HSE06 hybrid DFT gives a (110) film of Zr2TiCu (about 11 Å thick) a work function φ of 3.90 eV.
AM05 gives Va_Ge^0 in Na6CdGe2 [C2/m] (36 atoms per supercell) a density of states N(E) averaged over approximately EF ± 0.4 eV of 0.271 states/eV per atom.
rMS-RPBEl gives LaTlSSe [R3m] a theoretical band-gap energy of 2.16 eV.
PET-OMAD-S (machine-learned potential) gives Va_Mg^0 (8-fold site) in Ba3SrMg4 [P4/mmm] (32-site supercell, all Δμ = 0 relative to the elemental phases) a ΔEf of 0.32 eV.